Computed values

transition-state theory on rev-vdW-DF2//r²SCAN+rVV10 predicts that H2 adsorbed on O-MoOF3*-bearing amorphous HfO2 surface with 6.7 OH per nm², made by O-H* + MoOF4 → O-MoOF3* + HF (supercell area of 1.19 nm²) (remark: not checked against measurements; one patch of a glass that a learned potential made; the precursor's own reaction is doubtful) has a log10 of the rate constant of molecular desorption in s⁻¹ (450 °C) of 13.1.